DFT results

A substitutional As impurity at the Zr site in o-N4Zr3 was studied in r²SCAN, against HSE06's band edges, where its defect's donor level, below the conduction-band bottom equals 0.95 eV, its defect's acceptor level, above the valence-band top equals 1.08 eV and its defect's deepest level, from the nearer band edge equals 0.95 eV. Within r²SCAN, against HSE06's band edges, interstitial H in β-Si3N4 (P63/m) is found to have a defect's donor level, below the conduction-band bottom of 2.41 eV, a defect's deepest level, from the nearer band edge of 2.41 eV, a defect's acceptor level, above the valence-band top of 3.36 eV and a formation energy of interstitial H⁺ at the valence-band top of -0.67 eV. Within r²SCAN, against HSE06's band edges, Cu in an interstitial position in bismuth niobium oxide Bi3NbO7 (C2221, #20) is found to have a defect's donor level, below the conduction-band bottom of 0.54 eV, a defect's acceptor level, above the valence-band top of 2.51 eV and a defect's deepest level, from the nearer band edge of 1.21 eV. A substitutional Fe impurity at the Ni site in magnesium nickel oxide Mg2Ni3O8 (C2/m, #12) was studied in r²SCAN, against HSE06's band edges, where its defect's donor level, below the conduction-band bottom equals 1.23 eV, its defect's deepest level, from the nearer band edge equals 1.23 eV, its peak of the defect's emission equals 1.21 eV and its defect's classical barrier to capture equals 2.10 eV. Interstitial Ni in orthorhombic CaTiO3 (Pnma) was studied in r²SCAN, against HSE06's band edges, where its defect's donor level, below the conduction-band bottom equals 0.46 eV and its defect's deepest level, from the nearer band edge equals 1.25 eV. Within r²SCAN, against HSE06's band edges, Pd in an interstitial position in 2H-CSi is found to have a defect's donor level, below the conduction-band bottom of 1.98 eV and a defect's acceptor level, above the valence-band top of 2.90 eV. Within r²SCAN+rVV10, against HSE06's band edges, a substitutional Nb impurity at the Cu site in copper indium aluminum telluride Cu2InAlTe4 (I-4, #82) is found to have a defect's donor level, below the conduction-band bottom of 0.51 eV, a defect's acceptor level, above the valence-band top of 1.03 eV, a defect's deepest level, from the nearer band edge of 0.60 eV, a peak of the defect's emission of 0.00 eV and a defect's classical barrier to capture of 0.01 eV. A substitutional Sn impurity at the P site in ZB InP was studied in r²SCAN+rVV10, against HSE06's band edges, where its defect's donor level, below the conduction-band bottom equals 1.14 eV, its defect's acceptor level, above the valence-band top equals 0.68 eV, its defect's deepest level, from the nearer band edge equals 0.68 eV, its peak of the defect's emission equals 0.50 eV and its defect's classical barrier to capture equals 0.27 eV.